Computed values

[r²SCAN] BeHgCd2S4 (R3m), on the lattice of BeHgZn2S4 (remark: without LO-TO splitting): highest zone-center phonon = 687 cm-1
[PET-OMat-S+D3(BJ) (machine-learned potential)] Ga2PbBr6 (R3) (remark: without LO-TO splitting): highest zone-center phonon = 304 cm-1